PBE0@PBE predicts that Mg replacing Cd in CdTe (cadmium(II) telluride) in P3m1, trigonal (substituted fraction x = 1/18) has a theoretical max. energy gap near EF of 2.411 eV and a theoretical energy gap between occupied and unoccupied states of 2.411 eV. As measured, undoped CdTe (sphalerite, F-43m) has a band gap of 1.5 eV (at Γ).

PBE+D3(BJ) gives ZnInAlO4 in R3m, rhombohedral a theoretical band gap Eg of 1.75 eV.

MACE-MPA-0 (machine-learned potential) predicts that Se replacing Br in Th2N2BrCl in P2_1/m, monoclinic (substituted fraction x = 1/4) has a ΔE_sub of 0.90 eV.

r2SCAN predicts that a (0001)-oriented SnGe surface in R-3m, rhombohedral (H-terminated 14.1 Å slab) has an electron affinity (EA) of 4.36 eV.

revPBE predicts that KNaTaNbO6 in Pmmm, orthorhombic has an electron effective mass of 0.41 mₑ.

HSE06@PBE predicts that HfZrO4 (hafnium zirconate) in P2_1/m, monoclinic has a theoretical max. energy gap near EF of 6.251 eV and a theoretical energy gap between occupied and unoccupied states of 6.251 eV.

PBE+D3(BJ) gives a (100)-oriented SnSiGe2 surface in Pmn2_1, orthorhombic (H-terminated 10.3 Å slab) an ionization energy of 4.48 eV.

r2SCAN gives a neutral N-site vacancy (site 3 of 6) in In2AlN3 in Cm, monoclinic (supercell of 24 atoms) an average outward movement of the atoms coordinating the defect site of 0.050 Å and a largest host-atom relaxation distance of 0.260 Å.

LDA predicts that S substituting for P (site 3 of 6) in Ga5BP6 in P3m1 (1 in 18) has a ΔE_sub of 0.18 eV.

r2SCAN gives S replacing N (next to 3 Al and 1 Ga) in InGa3Al2N6 in Cm, monoclinic (substituted fraction x = 1/18) an a-axis lattice constant of 12.02 Å, a length of lattice vector b of 3.251 Å, a unit cell dimension c of 7.751 Å, a mean distance between the dopant and its 4 nearest neighbours of 2.263 Å and a volumetric strain based on volume per atom of 4.200 %.

HSE06@PBE predicts that a (11-20)-oriented Ca2SbCl surface in P3m1, trigonal (6.9-Å-thick slab) has an electron affinity (EA) of 2.53 eV.

RPBE gives the (001) face of Pt (platinum) in Fm-3m, cubic (9.8-Å-thick slab) (remark: doubtful: it includes the strain energy of another functional's geometry) a surface energy σ of 1.57 J/m2. Experiment gives Pt (Fm-3m) a mean surface energy of 2.28 J/m² (at the melting point).